Computed values

Formula, Space group, Functional, Modulus of rigidity [GPa], Young modulus [GPa], Poisson's ratio σ, Density ρ [g/cm³], Bulk modulus [GPa], Universal anisotropy factor AU
La2Pd3InGe4, "P-4m2, tetragonal", r²SCAN, 38.2, 102, 0.34, 8.18, 103, 0.22